Computed values

clean Cu(110), ordered monolayer of the carboxylic acid C9H18O2 (R-COOH → RCOO* + ½ H2, R = octyl), 3.72 molecules per nm², 1 per cell; rev-vdW-DF2 (remark: this kind of calculation missed its lab check); film thickness from the topmost atom of the uncoated substrate to the topmost atom of the monolayer, ignoring hydrogen: 9.4 Å
bare CoSi2(111), ending in a Si-Co-Si trilayer, ordered monolayer of the amine C10H6F17N (R-NH2 → RNH2*, R = 1H,1H,2H,2H-perfluorodecyl), 2.73 molecules per nm², 1 per cell; rev-vdW-DF2 (remark: this kind of calculation missed its lab check); film thickness from the topmost atom of the uncoated substrate to the topmost atom of the monolayer, ignoring hydrogen: 11.5 Å
clean AlN(10$\bar{1}$0), ordered monolayer of the carboxylic acid C5H10O2 (R-COOH → RCOO* + H*, R = butyl, H* on a surface anion), 3.24 molecules per nm², 1 per cell; rev-vdW-DF2 (remark: this kind of calculation missed its lab check); film thickness from the topmost atom of the uncoated substrate to the topmost atom of the monolayer, ignoring hydrogen: 5.1 Å
bare rutile TiO2(110), ordered monolayer of the phosphonic acid C2H7O3P (R-PO(OH)2 → RPO3H* + H*, R = ethyl, H* on a surface anion), 2.61 molecules per nm², 1 per cell; rev-vdW-DF2 (remark: this kind of calculation missed its lab check; sensitive to the slab's thickness); film thickness from the topmost atom of the uncoated substrate to the topmost atom of the monolayer, ignoring hydrogen: 3.8 Å
bare β-Mo2N(001), ordered monolayer of the thiol C18H38S (R-SH → RS* + ½ H2, R = octadecyl), 3.69 molecules per nm², 2 per cell; rev-vdW-DF2 (remark: this kind of calculation missed its lab check; r2SCAN+rVV10's magnetism here may be an artefact); film thickness from the topmost atom of the uncoated substrate to the topmost atom of the monolayer, ignoring hydrogen: 16.4 Å
adsorbate-free monoclinic HfO$_{2}$(001) surface, ordered monolayer of the thiol C11H22S (R-SH → RS* + H*, R = undec-10-enyl, H* on a surface anion), 2.53 molecules per nm², 2 per cell; rev-vdW-DF2 (remark: this kind of calculation missed its lab check; includes a rearrangement of the surface); film thickness from the topmost atom of the uncoated substrate to the topmost atom of the monolayer, ignoring hydrogen: 7.5 Å
clean Au(111), ordered monolayer of the sulfonic acid C12H26O3S (R-SO3H → RSO3* + ½ H2, R = dodecyl), 4.58 molecules per nm², 1 per cell; rev-vdW-DF2 (remark: this kind of calculation missed its lab check; without the herringbone reconstruction); film thickness from the topmost atom of the uncoated substrate to the topmost atom of the monolayer, ignoring hydrogen: 15.3 Å
pristine (0001) face of the α polymorph of Al$_{2}$O$_{3}$, ordered monolayer of the thiol C18H38S (R-SH → RS* + H*, R = octadecyl, H* on a surface anion), 5.11 molecules per nm², 1 per cell; rev-vdW-DF2 (remark: this kind of calculation missed its lab check); film thickness from the topmost atom of the uncoated substrate to the topmost atom of the monolayer, ignoring hydrogen: 22.3 Å
bare Rh(111), ordered monolayer of the phosphonic acid C6H7O3P (R-PO(OH)2 → RPO3* + H2, R = phenyl), 3.22 molecules per nm², 1 per cell; rev-vdW-DF2 (remark: this kind of calculation missed its lab check); film thickness from the topmost atom of the uncoated substrate to the topmost atom of the monolayer, ignoring hydrogen: 7.1 Å
clean GaN(10$\bar{1}$0), ordered monolayer of the thiol C11H22S (R-SH → RS* + H*, R = undec-10-enyl, H* on a surface anion), 4.06 molecules per nm², 2 per cell; rev-vdW-DF2 (remark: this kind of calculation missed its lab check); film thickness from the topmost atom of the uncoated substrate to the topmost atom of the monolayer, ignoring hydrogen: 11.9 Å
bare tetragonal SrTiO3(001), SrO-ended, ordered monolayer of the sulfonic acid C12H26O3S (R-SO3H → RSO3* + H*, R = dodecyl, H* on a surface anion), 4.95 molecules per nm², 3 per cell; rev-vdW-DF2 (remark: this kind of calculation missed its lab check); film thickness from the topmost atom of the uncoated substrate to the topmost atom of the monolayer, ignoring hydrogen: 16.4 Å
clean NiAl(110), ordered monolayer of the sulfonic acid C12H26O3S (R-SO3H → RSO3* + ½ H2, R = dodecyl), 4.33 molecules per nm², 1 per cell; rev-vdW-DF2 (remark: this kind of calculation missed its lab check); film thickness from the topmost atom of the uncoated substrate to the topmost atom of the monolayer, ignoring hydrogen: 15.1 Å
bare Ni(111), ordered monolayer of the carboxylic acid C9H18O2 (R-COOH → RCOO* + ½ H2, R = octyl), 3.85 molecules per nm², 1 per cell; rev-vdW-DF2 (remark: this kind of calculation missed its lab check); film thickness from the topmost atom of the uncoated substrate to the topmost atom of the monolayer, ignoring hydrogen: 10.0 Å